Simulation summary

DFT (r2SCAN) predicts that the rhombohedral ordered PbS<sub>0.5</sub>Se<sub>0.5</sub>(11-20) surface in R-3m, No. 166 (8.6 Å thick layer) has an ionisation energy of 4.76 eV.

hybrid DFT (HSE06) predicts that the (11-20) surface of rhombohedral LaAlO3 in R-3c (10.7 Å film) has an ionisation energy of 7.16 eV.

DFT-PBEsol gives the rhombohedral ordered Ga<sub>0.2</sub>Al<sub>0.8</sub>As<sub>0.6</sub>Sb<sub>0.4</sub>(11-20) surface in R3m, No. 160 (6.2 Å thick layer) an ionisation energy of 5.10 eV.

HSEsol predicts that the (11-20) surface of 2H-CuGaO2 in P63/mmc (5.9 Å film) has an ionisation energy of 5.85 eV.